Calculated properties

Within DFT-PBE, a two-dimensional crystal of NiO (remark: without LO-TO splitting) is found to have a highest optical phonon frequency at Γ of 558 cm^-1.

rhombohedral AlAgSSe (space group R3m) (under biaxial strain of -3% in the (0001) plane) was studied in revPBE+D3(BJ) (remark: without LO-TO splitting), where its highest optical phonon frequency at Γ equals 577 cm^-1.

Within PET-OMat-S (machine-learned potential), cubic Al2Sc6CN (space group Fm-3m) (remark: without LO-TO splitting) is found to have a highest optical phonon frequency at Γ of 528 cm^-1.

Experiment gives unstrained C (diamond, Fd-3m) a highest zone-centre phonon of 1332 cm⁻¹ (single crystal, Raman). diamond (C) (+1% biaxial strain in (111), no Poisson relaxation) was studied in AIREBO (force field) (remark: without LO-TO splitting), where its highest optical phonon frequency at Γ equals 1612 cm^-1.

trigonal MgPb2S2Se (space group P3m1) (in the Pb2CdS2Se lattice) was studied in PET-OMAD-S (machine-learned potential) (remark: without LO-TO splitting), where its highest optical phonon frequency at Γ equals 268 cm^-1.

rhombohedral PbSi4C5 (space group R3m) was studied in PET-OMat-S (machine-learned potential) (remark: without LO-TO splitting), where its highest optical phonon frequency at Γ equals 899 cm^-1.

rock-salt CaTe (space group Fm-3m) (ε_[001] = +1%, uniaxial) was studied in DFT-PBEsol (remark: without LO-TO splitting), where its highest optical phonon frequency at Γ equals 164 cm^-1.

A two-dimensional crystal of TiSSe was studied in DFT-PBE (remark: without LO-TO splitting), where its highest optical phonon frequency at Γ equals 351 cm^-1.

Within PET-OMat-S (machine-learned potential), trigonal GaInN2 (space group P3m1) (+2% biaxial strain in (0001), no Poisson relaxation) (remark: without LO-TO splitting) is found to have a highest optical phonon frequency at Γ of 590 cm^-1.

Within MACE-MPA-0 (machine-learned potential), WSiC2 (space group P3m1) (remark: without LO-TO splitting) is found to have a highest optical phonon frequency at Γ of 729 cm^-1.

Within DFT-PBEsol, MgScGaSnN4 (space group Pm) (+1.2% biaxial strain in the (100) plane) (remark: without LO-TO splitting) is found to have a highest optical phonon frequency at Γ of 673 cm^-1.

trigonal MoSi3C4 (space group P3m1) was studied in GFN1-xTB (tight binding) (remark: without LO-TO splitting), where its highest optical phonon frequency at Γ equals 750 cm^-1.

Within PET-MAD-S 1.6 (machine-learned potential), monoclinic GaSc4N5 (space group C2/m) (remark: without LO-TO splitting) is found to have a highest optical phonon frequency at Γ of 632 cm^-1.

Within PET-OMAD-S (machine-learned potential), hexagonal ZrTa2N3 (space group P-62m) (remark: without LO-TO splitting) is found to have a highest optical phonon frequency at Γ of 731 cm^-1.

tetragonal GeSnS4 (space group I-4) was studied in MACE-MPA-0 (machine-learned potential) (remark: without LO-TO splitting), where its highest optical phonon frequency at Γ equals 353 cm^-1.

Within PET-OMat-S (machine-learned potential), tetragonal PtVSr2O6 (space group P4/mmm) (remark: without LO-TO splitting) is found to have a highest optical phonon frequency at Γ of 759 cm^-1.